Computed values

We ran HSE06 on r²SCAN geometries on Ga on Al's site at the threading edge (a-type) dislocation in AlN [P63mc] (Burgers vector 1/3⟨11-20⟩, line along [0001], glide plane (1-100), core structure: 4 ring, one defect per 10.0 Å of line) (remark: the same calculation in r2SCAN missed its lab check in Si; the clean core has a lower form, which was corrected for; the core shifts or is rebuilt, so it depends on the defects' spacing) and found that its binding energy to the dislocation (positive if they attract, Fermi level 0.5 eV above the valence band) is 0.40 eV and its binding energy to the dislocation (positive if they attract, Fermi level 3.72 eV above the valence band) is 0.61 eV.
We ran r²SCAN+rVV10 on a 4-atom Sb cluster on bare TiN(100) (unreacted with the surface) (remark: this method missed its lab check) and found that its energy of the heaped or upright form less the flat-lying form is 0.75 eV.
We ran ωB97M-V/SMD//B3LYP-D4 with 12 explicit outer waters on the aqueous conversion of [Ti(OH)4(H2O)2] and C4H6O4 into [Ti(C4H5O4)(OH)3(H2O)] with elimination of 2 H2O (ligand, in any protonation state: succinate) (remark: not checked against measurements, and ωB97M-V/SMD's mean absolute error on binding constants is 1.8 log units) and found that its log10 of the equilibrium constant at 25 °C is 6.2 and its standard Gibbs energy of reaction at 25 °C is -35.3 kJ/mol.
We ran HSE06-D3(BJ)//r²SCAN+rVV10 on the etch step HBr(g) → Br (on 2 Sr) + H (on 1 O) (HBr splitting its H-Br bond, starting over Sr and O) on hydroxylated tetragonal SrTiO3(001), SrO-ended, with 3.3 OH that bridge two Sr and 3.3 lattice OH per nm² (A = 1.21 nm² per surface cell) (remark: not checked against measurements; the surface is metastable, as it has a lower form) and found that its reaction energy (from the separated reactants to the product) is -2.35 eV and its energy of the same dissociation (from the separated reactants to its lowest product found, which may be bonded otherwise than in the equation) is -2.44 eV.
When randomly located hafnium vacancy defects (V_Hf) in HfN [Fm-3m, No. 225] (concentration 24% on the hafnium sublattice, 12.0 per 100 sites overall) is calculated with r²SCAN on PBEsol geometries, the density of states at the Fermi level is 0.071 states/(eV atom).
When the band of the bend of GeH bonded to Ge and two Si (2 modes per cell) at the reacting site after the step Si-H* + Hf(NMe2)4 → Si-Hf(NMe2)3* + HNMe2 on H:Si0.5Ge0.5(100)-2×1 with both atoms of every dimer singly H-terminated (A_cell = 1.2 nm²) is calculated with r²SCAN+rVV10 (remark: not checked against measurements; this method's intensities are noisy on Si and Ge, and weak ones by twofold or more; one random arrangement of the alloy; the product may have lower forms), the infrared intensity (per cell, field normal to the surface) is 0.7 km/mol.
We ran ωB97M-V without VV10//ωB97X-D3(BJ) on gaseous AuMe(CNMe) (name: methyl(methyl isocyanide)gold) (remark: not checked against measurements) and found that its mean static electronic polarizability is 12.3 Å³.
When the reaction COOH* → CO* + OH* on Rh(111) is calculated with optB88-vdW//rev-vdW-DF2 (remark: the same calculation in rev-vdW-DF2 missed its lab check), the activation barrier from the adsorbed reactant is 0.46 eV.
When an H atom (neighbours Ga at 1.60 Å (which has 3 O), Zn at 1.96 Å (4 O); nearest O at 2.34 and 2.46 Å) at interstitial H (charge -1; as H on metal; nearest metals Ga at 1.6 Å, Zn at 2.0 Å, In at 2.7 Å, Zn at 3.0 Å and Zn at 3.3 Å) in amorphous In-Ga-Zn oxide (In:Ga:Zn = 4:2:3) is calculated with LAK on r²SCAN geometries (remark: such values missed their lab check, which had only other elements; a learned potential made the glass; usually not the lowest form at this charge), the quadrupole coupling C_Q of ²H is 0.061 MHz and the field-gradient asymmetry η is 0.43.
When the reaction O-H* + ZrCp(NMe2)3 → O-Zr(C5H5)(NMe2)2* + HNMe2 (with further changes of bonds; ZrCp(NMe2)3 = (cyclopentadienyl)tris(dimethylamido)zirconium) on amorphous SiO2 with 4.1 OH/nm² (slab cell with a surface area of 1.45 nm²) is calculated with r²SCAN+rVV10 (remark: not checked against measurements; one patch of a glass that a learned potential made; the gaseous product is hardly bound there; the slab has a lower form), the reaction energy (from the separated reactants to the adsorbed products) is -2.05 eV.
We ran PBE0-D3(BJ)/SMD//B3LYP-D4 with no outer waters on the reaction [Ni(NH2OH)(H2O)5]²⁺ + NH2OH ⇌ [Ni(NH2OH)2(H2O)4]²⁺ + H2O in aqueous solution (ligand, in any protonation state: hydroxylamine) (remark: the same calculation in ωB97M-V/SMD missed its lab check; the method's mean absolute error on like measurements is 8.8 log units) and found that its log10 of the binding constant at 25 °C is 3.0.
When a (11-20)-oriented GeTe surface [R3m, No. 160] (polar rhombohedral structure, 16.8 Å slab, with a stepped cut in a cell of 6.08 × 8.81 Å at 94°) is calculated with r2SCAN (remark: on a k-mesh that may miss the band edges), the calculated band gap of the slab (with its surface states) is 0.86 eV.
When the Ir_In defect in cubic InP [F-43m, No. 216] (spin-polarized, total moment 2 μB at charge state 0 and 3 μB at charge state -1) is calculated with HSE06 (remark: the spin is unsure; from an extrapolated curve; such barriers missed their lab check, and real ones can be far lower), the classical capture barrier from the configuration-coordinate curves (hole capture at charge -1) is 1.15 eV.
We ran HSE06 on r²SCAN geometries on an O atom (bonded to 2 Ga and 1 Zn; to 1 In and 2 Ga without the defect; 3.92 Å from the defect) at interstitial H (charge -1; as a hydroxyl; nearest metals In at 2.6 Å, Ga at 2.6 Å, Ga at 3.1 Å, In at 3.3 Å and Ga at 3.4 Å) in low-density amorphous structure of InGaZnO4 at 5.53 grams per cubic centimetre (remark: such values missed their lab check; a learned potential made the glass; metals trap two of the electrons, and in HSE06 such forms are almost never as stable as charge +1) and found that its quadrupole coupling C_Q of ¹⁷O is 4.89 MHz.
We ran a collision-limit estimate on ωB97M-V//PBE0-D3(BJ) on the gas-phase reaction GeMe2Cl2 → GeMe2Cl + Cl (remark: not checked against measurements) and found that its log10 of an upper bound on the high-pressure rate constant in s⁻¹ (200 °C) is -28.5, its log10 of an upper bound on the high-pressure rate constant in s⁻¹ (300 °C) is -20.6 and its log10 of an upper bound on the high-pressure rate constant in s⁻¹ (400 °C) is -14.9.
When the reaction Si2H6* → 2 SiH3* on Si-terminated CoSi2(111) precovered with 3.6 CO per nm² (lateral cell area: 1.12 nm²) is calculated with rev-vdW-DF2 (remark: not checked against measurements), the reaction energy (each species adsorbed separately) is -0.87 eV.
We ran RPBE on rescaled r²SCAN geometries on a free-standing 1.09 nm thick (110) film of Ir [Fm-3m] (8 atomic layers, with 9.5 Cl atoms/nm² adsorbed in an ordered layer on the top face) (remark: this method missed its lab check on elements' work functions) and found that its work function (mean of the top and bottom faces) is 5.23 eV.
We ran r²SCAN with half a core hole on the O atom (of those within 4 Å) whose 1s level changes most at an O vacancy (charge +2) in a-InGaO (In:Ga = 1:1) (remark: such values missed their lab check; a learned potential made the glass; some sites include a lasting rearrangement of the glass) and found that its onset of the O K-edge absorption (where the cross-section reaches 0.25 Mb, with 1 eV broadening, calibrated to ZnO's measured peak, mean over 16 sites) is 531.82 eV, its onset of the O K-edge absorption (where the cross-section reaches 0.25 Mb, with 1 eV broadening, calibrated to ZnO's measured peak, lowest of 16 sites) is 530.84 eV, its onset of the O K-edge absorption (where the cross-section reaches 0.25 Mb, with 1 eV broadening, calibrated to ZnO's measured peak, highest of 16 sites) is 532.64 eV, its scatter (1σ) of the onset of the O K-edge absorption (over 16 sites) is 0.49 eV, its onset of the O K-edge absorption (where the cross-section reaches 0.25 Mb, with 1 eV broadening, calibrated to ZnO's measured peak, mean over the 4 sites where it's bonded to 2 In and 1 Ga) is 531.52 eV and its onset of the O K-edge absorption (where the cross-section reaches 0.25 Mb, with 1 eV broadening, calibrated to ZnO's measured peak, mean over the 6 sites where it's bonded to 1 In and 2 Ga) is 532.09 eV.
When the gas-phase reaction Ta(NMe2)5 → TaH(NMe2)4 + MeN=CH2 is calculated with transition-state theory on ωB97M(2)//PBE0-D3(BJ) (remark: not checked against measurements; the saddle lies below the separated products), the log10 of the high-pressure rate constant in s⁻¹ (200 °C) is -3.7, the log10 of the high-pressure rate constant in s⁻¹ (300 °C) is -0.7 and the log10 of the high-pressure rate constant in s⁻¹ (400 °C) is 1.3.
We ran PBE0-D3(BJ)//ωB97X-D3(BJ) on gaseous TiH2 (name: titanium dihydride) (remark: the singlet is spin-contaminated, so the true gap is probably about twice this) and found that its electronic energy of the singlet relative to the triplet is 0.40 eV.
We ran r²SCAN + Boltzmann transport on Al-terminated D513 Cu2Al3(0001) with a flat, clean surface (slab cut with (Cu) as the second layer, 0.95 Å beneath the top one, primitive surface mesh) (remark: this method missed its lab check on pure metals) and found that its diffuseness 1 - p of electron scattering (share of drift momentum lost, 0 if specular) is 0.512, its added resistivity times thickness per surface of a thick film is 14.61 μΩ cm nm, its diffuseness 1 - p of electron scattering (share of drift momentum lost, 0 if specular) (before relaxation) is 0.512 and its added resistivity times thickness per surface of a thick film (if it were fully diffuse) is 28.51 μΩ cm nm.
We ran PBE0-D3(BJ)/SMD//B3LYP-D4 on the aqueous cleavage of the Si-O bond of Si(CH3)2(OH)-OSiH3 (a cluster model of a low-k organosilicate) by HF (3 further explicit waters, etchant at 1 mol/L, associative path) (remark: this method missed its lab check) and found that its Gibbs energy barrier at 25 °C (largest rise from the reactants or any minimum reached first) is 84.2 kJ/mol and its log10 of the Eyring rate per bond in s⁻¹ (25 °C, 1 mol/L of etchant) is -2.0.
When NH on a C54 TiSi2(131) surface terminated by both Si and Ti atoms (indexed with a < b < c) is calculated with rev-vdW-DF2, the net Bader charge on the adsorbate is -1.34 e, the work function change on adsorption (one adsorbate per 1.11 nm²) is -0.25 eV and the highest harmonic wavenumber of the adsorbate is 3396 cm-1.
When Si impurity at the (20-21) symmetric tilt boundary with [1-210] tilt axis in hexagonal close-packed Ru (substitutional at the most compressed Ru site, one solute per 0.72 nm²) is calculated with r2SCAN (remark: this method missed its lab check), the segregation energy from a substitutional site in bulk Ru (negative if bound) is -0.19 eV.
When an O atom (neighbours Ga at 1.84 Å (which has 4 O), Ga at 1.91 Å (3 O), Ga at 1.91 Å (5 O); 2.94 Å from the defect) at an O vacancy (charge +1; the missing O was bonded to 3 Ga; nearest metals Ga at 1.7 Å, Ga at 2.3 Å, Ga at 3.1 Å, Ga at 3.3 Å and Ga at 3.6 Å) in amorphous-phase Ga2O3 is calculated with r2SCAN (remark: not checked against measurements; a learned potential made the glass; this form is never the stable one in HSE06), the isotropic ¹⁷O hyperfine coupling is -61.4 MHz, the principal ¹⁷O hyperfine value (smallest in size) is -51.2 MHz, the principal ¹⁷O hyperfine value (middle in size) is -51.7 MHz and the principal ¹⁷O hyperfine value (largest in size) is -81.2 MHz.
When a single Mo adatom on two layers of pseudomorphic Ag on W(110) is calculated with r²SCAN+rVV10 (remark: this method missed its lab check on metal adatoms; a lower site may have been missed; the added element's arrangement is assumed), the adsorption energy from the free atom (negative if bound) is -2.061 eV.
When the cleavage by aqueous OH⁻ of the P–O bond in the PSG cluster model PO(OH)2-OPO(OH)2 (1 M etchant, +3 explicit H2O, dissociative route) is calculated with r²SCAN-D4/SMD//B3LYP-D4 (remark: this method missed its lab check), the Gibbs energy of the reactant complex relative to the separated reactants (25 °C) is -129.0 kJ/mol, the Gibbs energy of the intermediate relative to the separated reactants (with the bond broken and nothing in its place, 25 °C) is -18.8 kJ/mol and the Gibbs energy of the product complex relative to the separated reactants (25 °C) is -152.4 kJ/mol.
We ran r2SCAN on a Ga atom (neighbours O at 1.88, 1.91, 1.92 and 2.04 Å; H at 1.74 Å; nearest metal Zn at 2.90 Å; 1.74 Å from the defect) at an O vacancy holding one H (charge +1; as H on metal; the missing O was bonded to 1 In, 1 Ga and 2 Zn; nearest metals Ga at 1.9 Å, Zn at 2.0 Å, In at 2.5 Å, Zn at 2.6 Å and Zn at 3.3 Å) in amorphous In-Ga-Zn-O (In:Ga:Zn = 1:1:4) (remark: not checked against measurements; a learned potential made the glass; without the cell's charged background, about 0.2 eV higher per unit of positive charge; with the core hole its sign may differ) and found that its initial-state Ga 1s binding-energy shift (relative to its element's mean in the defect-free film) is 0.51 eV and its initial-state Ga 1s binding-energy shift (relative to the same atom without the defect) is 0.65 eV.
When the reaction 1/2 Br2(g) → Br(surface) on initially clean RuAl(110) after adsorption of 12.0 Br atoms per nm² (A = 1.00 nm² per surface cell) is calculated with rev-vdW-DF2//r²SCAN+rVV10 (remark: r2SCAN+rVV10 missed its lab check; a rebuilt layer, which a real surface needn't reach; r2SCAN+rVV10's magnetism here may be an artefact), the mean reaction energy (from zero up to this coverage) is -1.60 eV and the mean reaction energy (from 8.0 per nm² up to this coverage) is -0.86 eV.
When the gas-phase dissociation TiCl(NH2)3 → Ti(NH2)3 + Cl is calculated with PBE0-D3(BJ)//ωB97X-D3(BJ) (remark: not checked against measurements), the bond dissociation energy at 0 K is 4.47 eV.
When the gas-phase ion-pair formation e⁻ + AsH2(NHtBu) → AsH(NHtBu)⁺ + H⁻ + e⁻ is calculated with PBE0-D3(BJ)//ωB97X-D3(BJ) (remark: not checked against measurements), the thermochemical threshold energy at 0 K is 8.91 eV.
We ran RPBE//r²SCAN+rVV10 on the reaction Si(OH)(OtBu)3 → C12H27O4Si* + H* (by O-H scission; Si(OH)(OtBu)3 = tris(tert-butoxy)(hydroxy)silane) on pristine Mo(110) (slab cell with a surface area of 1.12 nm²) (remark: r2SCAN+rVV10 missed its lab check on barriers; crowded by its periodic images) and found that its transition-state energy (relative to the separated reactants) is 1.02 eV.